DFT results

Q: What does r2SCAN give for Ir₃Ga₄Al (space group P4̄n2, No. 118)?
A: The cell volume per atom is 15.0 Å³/atom.

Q: What does r2SCAN+U give for the (0001) face of FeCrO₃ (space group R3̄, No. 148)?
A: The surface energy σ is 1.22 J/m2.